Simulation summary

According to OFR2, Hf$_2$V$_3$Rh (R-3m) (-1% (0001) biaxial strain) has a density of states within about 0.2 eV of the Fermi level of 0.649 states/eV per atom.
At the HSEsol level, Co5Ni3Pt2 (Amm2) (+2.25% shear strain between [010] and [001]) shows a net magnetic moment of 1.34 μB per atom.
According to GGA-PBEsol, SmCoGa (P4/nmm) has a formation energy of -0.37 eV per atom.
According to r2SCAN+D3(BJ), TiMo$_3$Se$_6$Te$_2$ (Imm2) (+2.25% biaxial (010) strain at constant perpendicular cell length) has a density of states within about 0.4 eV of the Fermi level of 0.410 states/eV per atom, an energy relative to the unstrained cell of 11.90 meV/atom and a mean in-plane stress, positive in tension of 3.903 GPa.
At the BEEF-vdW level, Sr$_2$AgTl (P2$_1$/m) shows a density of states within about 0.2 eV of the Fermi level of 0.861 states/eV per atom.
At the r²SCAN level, Mo3Co3Pt2 (Pmm2) (remark: without LO-TO splitting) shows a highest zone-center phonon frequency of 274 cm⁻¹.
According to PBEsol+U, In$_2$MnZnF$_6$ (Fm-3m) ([110] axis strained uniaxially by -2%) has a volume of 14.4 Å³ per atom.
At the HSE level, SrCu$_2$Se$_2$ (C2/c) shows a calculated band gap of 1.56 eV.